DFT results

With r2SCAN, we obtain for Ca₂PdH₄ in I4/mmm a unit-cell edge length a of 3.552 Å, a unit-cell parameter c of 13.81 Å, a calculated density of 3.634 g/cm^3 and a mean nearest-neighbor separation of 1.990 Å.
With r2SCAN+D3(BJ), we obtain for zinc bromide in P4₂/nmc a unit-cell edge length a of 3.844 Å, a unit-cell parameter c of 11.50 Å, a calculated density of 4.400 g/cm^3, a mean nearest-neighbor separation of 2.419 Å and an average distance from Br to its 2 nearest neighbors of 2.419 Å. In the lab, it shows a = 3.87, c = 11.4 Å (HgI2 type (C13), tetragonal). In the lab, ZnBr2 (I41/acd) shows a density of 4.22 g/cm³.
Calculations on L12 Fe₃Pt (+1.5% (111) biaxial strain) with r2SCAN yield a unit-cell edge length a of 3.744 Å, a calculated density of 11.49 g/cm^3, a mean nearest-neighbor separation of 2.606 Å, a minimum first-shell coordination distance d_min of Fe of 2.606 Å, a maximum distance from Fe to its first-shell neighbors of 2.688 Å and an out-of-plane strain normal to (111) of -3.138 %. When unstrained Fe3Pt (L1_2, Pm-3m) is measured, a = 3.73 Å (ordered, below 850 C).
With r2SCAN, we obtain for ScTiCo₂ in I4/mmm (remark: doubtful) a unit-cell edge length a of 4.332 Å, a unit-cell parameter c of 6.119 Å, a calculated density of 6.095 g/cm^3, a mean nearest-neighbor separation of 2.651 Å and an average distance from Ti to its 8 nearest neighbors of 2.652 Å.
Calculations on KInCl3 in R3 (+0.5% biaxial strain in the (0001) plane) with r2SCAN yield a unit-cell edge length a of 7.610 Å, a unit-cell parameter c of 18.99 Å, a calculated density of 2.723 g/cm^3, a mean nearest-neighbor separation of 2.711 Å, a minimum first-shell coordination distance d_min of Cl of 2.525 Å and a maximum distance from Cl to its first-shell neighbors of 2.566 Å.
With r2SCAN, we obtain for TaPt in Pmma (+1% uniaxial strain along [001]) a unit-cell edge length a of 4.630 Å, a cell parameter along the b axis of 2.783 Å, a unit-cell parameter c of 5.050 Å, a calculated density of 19.19 g/cm^3, a mean nearest-neighbor separation of 2.783 Å and a minimum first-shell coordination distance d_min of Ta of 2.783 Å.
With HSE06, we obtain for Ge₃SeTe₂ in P3m1 (+2.4% (0001) biaxial strain) a unit-cell edge length a of 4.196 Å, a unit-cell parameter c of 10.47 Å, a calculated density of 5.742 g/cm^3, a mean nearest-neighbor separation of 2.791 Å, a minimum first-shell coordination distance d_min of Se of 2.711 Å and a maximum distance from Se to its first-shell neighbors of 3.147 Å.
Calculations on Cu₂HgSnSe₂Te₂ in Fmm2 (-0.5% uniaxial deformation along [010]) with r2SCAN yield a unit-cell edge length a of 8.537 Å, a cell parameter along the b axis of 8.599 Å, a unit-cell parameter c of 11.94 Å, a calculated density of 6.512 g/cm^3, a mean nearest-neighbor separation of 2.531 Å and a minimum first-shell coordination distance d_min of Cu of 2.447 Å.
Calculations on ZrFePt₂ in C2/m with r2SCAN yield a unit-cell edge length a of 5.613 Å, a cell parameter along the b axis of 5.613 Å, a unit-cell parameter c of 3.977 Å, a calculated density of 14.24 g/cm^3, a mean nearest-neighbor separation of 2.807 Å and an average distance from Zr to its 12 nearest neighbors of 2.809 Å.
Calculations on Li₂Mg₂TlGaO₆ in C2 (+1.5% (001) biaxial strain) with r2SCAN yield a unit-cell edge length a of 5.323 Å, a cell parameter along the b axis of 9.265 Å, a unit-cell parameter c of 5.190 Å, a calculated density of 5.913 g/cm^3, a mean nearest-neighbor separation of 2.065 Å and a minimum first-shell coordination distance d_min of Li of 2.087 Å.
Calculations on Ge₅SSeTe₃ in Cm (-1% (001) biaxial strain) with HSE06 yield a unit-cell edge length a of 7.523 Å, a cell parameter along the b axis of 4.019 Å, a unit-cell parameter c of 16.72 Å, a calculated density of 5.659 g/cm^3, a mean nearest-neighbor separation of 2.655 Å and a minimum first-shell coordination distance d_min of Te of 2.791 Å.
With rVV10, we obtain for I₂Cl in C2 a unit-cell edge length a of 6.970 Å, a cell parameter along the b axis of 5.164 Å, a unit-cell parameter c of 12.67 Å, a calculated density of 4.303 g/cm^3, a mean nearest-neighbor separation of 2.691 Å and an average distance from Cl to its 2 nearest neighbors of 2.657 Å.